{"compound": "ScAm2TaO7", "space_group": "Imma", "method": "r²SCAN", "valence band effective density of states N_v at 300 K [cm⁻³]": 3.9e+19, "energy offset ΔE to the next same-spin valence band [eV]": 0.10, "separation of the valence-band edges of the two spin channels [eV]": 2.17}
{"compound": "Cr(BF₄)F", "space_group": "No. 15", "method": "r2SCAN+U", "valence band effective density of states N_v at 300 K [cm⁻³]": 1e+21, "energy offset ΔE to the next same-spin valence band [eV]": 0.00}
{"compound": "TlMnCrI₆", "space_group": "No. 149", "method": "r2SCAN+U+rVV10", "valence band effective density of states N_v at 300 K [cm⁻³]": 2.1e+19, "energy offset ΔE to the next same-spin valence band [eV]": 0.35, "separation of the valence-band edges of the two spin channels [eV]": 0.31}
{"compound": "AgCr₂PaO₈", "space_group": "No. 119", "method": "r²SCAN", "valence band effective density of states N_v at 300 K [cm⁻³]": 5.3e+19, "energy offset ΔE to the next same-spin valence band [eV]": 0.25, "separation of the valence-band edges of the two spin channels [eV]": 1.02}
{"compound": "Co₃TeO₈", "space_group": "No. 186", "method": "r2SCAN+U", "valence band effective density of states N_v at 300 K [cm⁻³]": 5.2e+20, "energy offset ΔE to the next same-spin valence band [eV]": 0.00, "separation of the valence-band edges of the two spin channels [eV]": 0.28}
{"compound": "C20H22Cl2CuN2O2", "space_group": "P-1", "method": "r2SCAN+rVV10", "valence band effective density of states N_v at 300 K [cm⁻³]": 1.6e+20, "energy offset ΔE to the next same-spin valence band [eV]": 0.12, "separation of the valence-band edges of the two spin channels [eV]": 0.08}
{"compound": "Na₂GaMoF₈", "space_group": "No. 65", "method": "r2SCAN+U", "valence band effective density of states N_v at 300 K [cm⁻³]": 1e+21, "energy offset ΔE to the next same-spin valence band [eV]": 0.00, "separation of the valence-band edges of the two spin channels [eV]": 2.83}
{"compound": "PbGdF₅", "space_group": "No. 15", "method": "r²SCAN", "valence band effective density of states N_v at 300 K [cm⁻³]": 4e+20, "energy offset ΔE to the next same-spin valence band [eV]": 0.01, "separation of the valence-band edges of the two spin channels [eV]": 0.07}
{"compound": "europium(II) borohydride (Eu(BH₄)₂)", "space_group": "No. 60", "method": "r²SCAN", "valence band effective density of states N_v at 300 K [cm⁻³]": 9.1e+20, "energy offset ΔE to the next same-spin valence band [eV]": 0.00}
{"compound": "ZnNiTiO(PO₄)₂", "space_group": "No. 62", "method": "r2SCAN+U", "valence band effective density of states N_v at 300 K [cm⁻³]": 2.8e+20, "energy offset ΔE to the next same-spin valence band [eV]": 0.00, "separation of the valence-band edges of the two spin channels [eV]": 0.09}
{"compound": "ZnNi₂O₄", "space_group": "No. 8", "method": "r2SCAN+U", "valence band effective density of states N_v at 300 K [cm⁻³]": 1.1e+20, "energy offset ΔE to the next same-spin valence band [eV]": 0.00, "separation of the valence-band edges of the two spin channels [eV]": 0.43}
{"compound": "K₂MnCl₅", "space_group": "No. 107", "method": "r2SCAN+U+rVV10", "valence band effective density of states N_v at 300 K [cm⁻³]": 6.3e+19, "energy offset ΔE to the next same-spin valence band [eV]": 0.42, "separation of the valence-band edges of the two spin channels [eV]": 0.59}
{"compound": "C3H7O8Yb", "space_group": "P-1", "method": "r2SCAN+rVV10", "valence band effective density of states N_v at 300 K [cm⁻³]": 1.7e+21, "energy offset ΔE to the next same-spin valence band [eV]": 0.00, "separation of the valence-band edges of the two spin channels [eV]": 0.26}
{"compound": "C₂₆H₃₂Cl₂N₄NiO₂", "space_group": "No. 2", "method": "r2SCAN+rVV10", "valence band effective density of states N_v at 300 K [cm⁻³]": 1.2e+20, "energy offset ΔE to the next same-spin valence band [eV]": 0.37, "separation of the valence-band edges of the two spin channels [eV]": 0.39}
{"compound": "La4MnSi3O13", "space_group": "P63", "method": "r2SCAN+U", "valence band effective density of states N_v at 300 K [cm⁻³]": 1.3e+21, "energy offset ΔE to the next same-spin valence band [eV]": 0.00, "separation of the valence-band edges of the two spin channels [eV]": 0.65}
{"compound": "Cs₅FeO₄", "space_group": "No. 14", "method": "r2SCAN+U+rVV10", "valence band effective density of states N_v at 300 K [cm⁻³]": 7.5e+20, "energy offset ΔE to the next same-spin valence band [eV]": 0.00, "separation of the valence-band edges of the two spin channels [eV]": 0.05}